First-principles data

When amorphous Zr53Pb24Bi23 oxide is calculated with r2SCAN with HSE06's shift (remark: a learned potential made the glass), the theoretical optical band gap (Tauc) is 3.42 eV and the real part of the refractive index at 633 nm is 2.248.
When glassy Te59Se26As15 is calculated with r2SCAN+rVV10 (remark: a learned potential made the glass), the density is 5.273 g/cm³, the elastic modulus is 17.9 GPa, the mean coordination is 2.29, the average nearest-neighbor bond length is 2.658 Å and the energy of formation is 0.0794 eV per atom.
When glassy Se50Sb26Ge15Te9 is calculated with r2SCAN with HSE06's shift (remark: a learned potential made the glass), the real part of the refractive index at 1550 nm is 3.195.
We ran r²SCAN on glassy Si0.8B0.2OxNy (N/(N+O) = 0.3) (remark: a learned potential made the glass) and found that its static relative permittivity ε_r is 4.78.
We ran r2SCAN with HSE06's shift on glassy Ta2O5-TiO2 (43.9 mol% Ta2O5, balance TiO2) (remark: a learned potential made the glass) and found that its theoretical optical band gap (Tauc) is 4.30 eV and its real part of the refractive index at 633 nm is 2.204.
When glassy B2O3-Y2O3-P2O5 (17 mol% Y2O3 and 15 mol% P2O5, balance B2O3) is calculated with r2SCAN+rVV10 (remark: a learned potential made the glass), the density is 2.774 g/cm³, the elastic modulus is 54.0 GPa, the average cation coordination number is 3.89, the average nearest-neighbor bond length is 1.687 Å and the energy of formation is -2.75 eV per atom.
We ran r2SCAN+rVV10 on glassy Te64Ge28Sb8 (remark: a learned potential made the glass) and found that its density is 5.553 g/cm³, its elastic modulus is 22.7 GPa, its mean coordination is 2.71, its average nearest-neighbor bond length is 2.729 Å and its energy of formation is 0.0455 eV per atom.
We ran r2SCAN+rVV10 on amorphous Si25Te50S25 (remark: a learned potential made the glass) and found that its density is 3.904 g/cm³, its elastic modulus is 14.5 GPa, its mean coordination is 2.52, its average nearest-neighbor bond length is 2.429 Å and its energy of formation is -0.203 eV per atom.
We ran r²SCAN on glassy WO3/Ga2O3-doped ZnO (20.5 mol% WO3 and 2.6 mol% Ga2O3) (remark: a learned potential made the glass) and found that its static relative permittivity ε_r is 12.1.
We ran r2SCAN with HSE06's shift on glassy Se58Sb42 (remark: a learned potential made the glass; this method failed a lab check: Tauc gap, between like materials) and found that its theoretical optical band gap (Tauc) is 1.30 eV.
When glassy H0.5C0.35Si0.15 (ρ = 1.864 g/cm³) is calculated with r²SCAN (remark: a learned potential made the glass), the static relative permittivity ε_r is 4.92.
We ran r2SCAN with HSE06's shift on glassy Ta2O5-TiO2-Nb2O5 (35 mol% Ta2O5 and 4.9 mol% Nb2O5, balance TiO2) (remark: a learned potential made the glass) and found that its theoretical optical band gap (Tauc) is 4.30 eV and its real part of the refractive index at 633 nm is 2.211.
We ran HSE06 on glassy Se43.7Te40.3Ge16 (remark: a learned potential made the glass) and found that its theoretical band gap E_g excluding band-tail states is 1.69 eV.
When glassy S54.5Sb24Ge11.5Ga10 is calculated with a learned potential, the density is 3.943 g/cm³, the number density of atoms is 38.29 atoms/nm³ and the mean coordination number ⟨r⟩ is 2.799.
We ran r2SCAN+rVV10 on glassy S45Te30Ge20Si5 (remark: a learned potential made the glass) and found that its density is 3.681 g/cm³, its elastic modulus is 16.1 GPa, its mean coordination is 2.55, its average nearest-neighbor bond length is 2.368 Å and its energy of formation is -0.216 eV per atom.
We ran r2SCAN with HSE06's shift on glassy S50Te43Ge7 (remark: a learned potential made the glass) and found that its real part of the refractive index at 1550 nm is 3.632.